| Formula | Symmetry | System | Functional | Theoretical E_gap [eV] | experiment |
|---|---|---|---|---|---|
| Ca₂Ni₃CuSi₂ (112̄0) | P3m1, trigonal | 9.9 Å slab | HSE12s | 0.00 | - |
| tetragonal triuranium silicide (101) | - | 9.7 Å slab | MS-B86bl | 0.00 | bulk U3Si (I4/mcm): band gap = 0 eV (metallic, no gap) |